Calculated properties

Within HSE, cesium lutetium zinc selenide (CsLuZnSe$_3$) (Cmcm) is found to have a theoretical band gap of 3.2 eV.
C$_3$Li$_2$N$_6$Si (P6$_3$/mcm) was studied in r²SCAN, where its magnetization M equals 0.0 μ_B/atom.
Sr2AuH2I (P4mm) was studied in r²SCAN, where its compression modulus equals 31 GPa.
Within r²SCAN, orthorhombic B4MgTc (Pmmm, No. 47) (remark: the magnetic order is undecided) is found to have a maximum local magnetic moment of 0.37 μB, a magnetization of 0.10 T, an absolute spin polarisation at the Fermi level of 37 % and an E(lowest non-FM order) − E(FM) of -1 meV per magnetic atom.